{"formula": "ordered SnS0.25Se1.75", "sg": "Pm, no. 6", "xc": "LDA", "density of states within about 0.4 eV of the Fermi level [states/eV per atom]": 0.232}
{"formula": "Ge7C", "sg": "C2/m, no. 12", "case": "+0.75% biaxial strain in the (001) plane", "xc": "optB88-vdW", "density of states within about 0.4 eV of the Fermi level [states/eV per atom]": 0.121}
{"formula": "intermetallic In10GaSn", "sg": "C2, no. 5", "case": "+2.4% biaxial strain in the (001) plane, other dimensions held", "xc": "r2SCAN", "density of states within about 0.4 eV of the Fermi level [states/eV per atom]": 0.468}
{"formula": "GaB12C2", "sg": "R-3m, no. 166", "case": "+2.4% uniaxial strain along [0001], other dimensions held", "xc": "PBEsol", "remark": "doubtful: the average over energy may be far from the value at the Fermi level itself, and can even change the other way", "density of states within about 0.4 eV of the Fermi level [states/eV per atom]": 0.129}